Computed values

cubic CdS in F-43m, Cu in an interstitial position (Cu_{i}) by DD-RSH-CAM → minimum Cu–S interatomic distance in charge state +2 2.32 angstrom, minimum Cu–S interatomic distance in charge state +1 2.48 angstrom
substitutional defect Cu_Mo in an unsupported 2H-MoS2 sheet one monolayer thick by DFT-HSE06 (remark: such sites, shapes and spins missed their lab check) → d_NN(Cu–S), q = -1 2.30 angstrom, Bader charge of the Cu atom in charge state -1 0.67 e, d_NN(Cu–S), q = -2 2.30 angstrom, Bader charge of the Cu atom in charge state -2 0.69 e